Task: estimate the r2SCAN0 result for a S-on-Ge substitution (S_Ge) in pyrite-type GeN2 (site fraction 1/8).
Answer: calculated largest gap near EF 3.118 eV and calculated E_LUMO − E_HOMO 3.118 eV

Q: What does GGA-PBEsol give for a neutral S vacancy (site 1 of 2) in a sheet of ZrS2Br2 (30-atom cell) (remark: doubtful)?
A: The electron affinity χ is 4.68 eV.

Task: estimate the HSE03 result for Hf2MnO3 (P-62c).
Answer: average volume per atom 12.2 Å3/atom

Task: estimate the SOGGA result for a Ni-on-Co substitution (Ni_Co) (13-fold site) in Ti5Co3 (P4/mmm) (site fraction 1/12) (remark: doubtful: it includes the strain energy of another functional's geometry).
Answer: ΔE_sub 0.05 eV